triiron boride (Pnma, No. 62) | DFT-PBEsol | electronic density of states near the Fermi level (within about 0.4 eV): 1.014 states/eV per atom | spin polarization near EF: 9.79 % | largest local spin magnetic moment μ_spin: 2.063 μB
Au₈Ag₃In₂ (Cmmm, No. 65), substitutional Al on the In site (Al_In), 1 in 4 | DFT-PBEsol | electronic density of states near the Fermi level (within about 0.4 eV): 0.310 states/eV per atom